Computed values

r2SCAN+rVV10 with HSE06 band edges gives Fm-3m Au(111) on Pnma K2SO4(100) (remark: this method failed a lab check: a barrier's change between two metals on one substrate) an n-type barrier height of 5.33 eV and a p-type barrier height of 2.25 eV. r2SCAN+rVV10 with HSE06 band edges gives Pnma P$_{2}$O$_{5}$(100)/Fm-3m Rb$_{2}$Te(110) a VBO (P$_{2}$O$_{5}$ − Rb$_{2}$Te) of -6.36 eV and a CBO (P$_{2}$O$_{5}$ − Rb$_{2}$Te) of -1.27 eV.